First-principles data

DFT (LDA) gives a nanosheet of TiSnS3Se (space group Pm, #6) (1L nanosheet) (remark: doubtful: it includes the strain energy of another functional's geometry) a heat of formation of -0.8 eV per atom.
optPBE-vdW predicts that Ta2MnRu (space group P4/mmm, #123) (remark: doubtful: it includes the strain energy of another functional's geometry) has a heat of formation of -0.3 eV per atom.